Simulation summary

r²SCAN+rVV10//rev-vdW-DF2 run on Al(CH3)3_ad → Al(CH3)2_ad + CH3_ad on Ti-precovered Al3Ti(110) (Al-term., 17.9 Ti_ad/nm²), surface cell area 1.4 nm² (remark: the same calculation in rev-vdW-DF2 missed its lab check on clean surfaces' barriers; the surface itself rearranges; the program warned about an electronic state; no saddle was found on the path) finished: apparent barrier along the proposed path, referenced to the gas-phase reactant = -3.57 eV
r²SCAN+rVV10//rev-vdW-DF2 run on reaction Sc(MeCp)3* → Sc(MeCp)2* + (MeCp)* on Al/Sc-terminated Al3Sc(111) precovered with 6.9 H per nm², surface cell area 2.03 nm² (remark: the same calculation in rev-vdW-DF2 missed its lab check on clean surfaces' barriers; the barrier may be too high, as the path starts above the reactants' lowest state; the surface itself rearranges; the search may have missed a lower arrangement of the layer; any barrier to entering the layer is left out; no saddle was found on the path) finished: apparent barrier along the proposed path, referenced to the gas-phase reactant = -0.60 eV
r²SCAN+rVV10//rev-vdW-DF2 run on SiH4(ad) → SiH3(ad) + H(ad) on RuSi(110) (CsCl prototype, Ru/Si-terminated) with Ru precoverage 16.5 nm⁻², surface cell area 0.97 nm² (remark: the same calculation in rev-vdW-DF2 missed its lab check on clean surfaces' barriers; may include the slab's own magnetism; the program warned about an electronic state; no saddle, as the path falls straight to the products; a reactant or product has no intact minimum; further bonds break past the saddle) finished: apparent barrier along the proposed path, referenced to the gas-phase reactant = -3.33 eV
RPBE//rev-vdW-DF2 run on Si3H8(a) → SiH3SiH2SiH2(a) + H(a) on Si-terminated NbSi2(10-12) predosed to a coverage of 16.9 Nb atoms/nm², surface cell area 1.53 nm² (remark: the surface itself rearranges; the layer rearranges into a lower form than its reference; the layer is metastable; no saddle, as the path falls straight to the products; a reactant or product has no intact minimum; further bonds break past the saddle) finished: apparent barrier along the proposed path, referenced to the gas-phase reactant = -1.44 eV
optB88-vdW//rev-vdW-DF2 run on decomposition of surface-bound Ir(CH2CHCH2)3 to surface-bound Ir(CH2CHCH2)2(CH2CHCH) and H on Ir(111) with 5.0 coadsorbed O atoms per nm², surface cell area 1.61 nm² (remark: the same calculation in rev-vdW-DF2 missed its lab check on clean surfaces' barriers; the barrier may be far too high, as the top wasn't joined to the reactant; the barrier may be too low, as DFT didn't follow the whole path; any barrier to entering the layer is left out; no saddle, as the path falls straight to the products) finished: apparent barrier along the proposed path, referenced to the gas-phase reactant = -1.06 eV